Computed values

P42/mnm SnO₂ containing 5.7×10²⁰ Nb atoms/cm³ in place of 2.08% of the Sn atoms, periodic charge-neutral doping, pristine r2SCAN lattice constants, SOC not included by DFT-r2SCAN (remark: not checked against measurements; dopant states pin the Fermi level, so the carrier count is an estimate) -> mean energy of the lowest Nb d level in the conduction band (above the valence band edge) 2.69 eV, bottom of the lowest Nb d level in the conduction band (above the valence band edge) 2.66 eV, top of the lowest Nb d level in the conduction band (above the valence band edge) 2.69 eV, filling of the lowest Nb d level in the conduction band 1 %, share on Nb of the lowest Nb d level in the conduction band 69 %